Computed values

orthorhombic Rh5Nb (Cmmm); DFT (PBEsol); formation energy: -0.35 eV/atom
monoclinic HgCu2Rh3Mg15 (C2/m); r2SCAN meta-GGA; formation energy: -0.17 eV/atom
hexagonal Ni6ScSi6 (P6/mmm); OFR2; formation energy: -0.56 eV/atom
monoclinic SnSSe (C2/c), 2D sheet, 1L; r²SCAN+D3(BJ); formation energy: -0.44 eV/atom